Simulation summary

gas-phase dissociation WF5(NEtMe)⁻ → WF5 + NEtMe⁻ by ωB97M-V//ωB97X-D3(BJ) (remark: not checked against measurements) => dissociation energy (T = 0 K) 5.07 eV
gas-phase dissociation Sn(CH2Ph)Cl3⁺ → SnCl3 + CH2Ph⁺ by ωB97M-V//ωB97X-D3(BJ) (remark: not checked against measurements) => dissociation energy (T = 0 K) 1.00 eV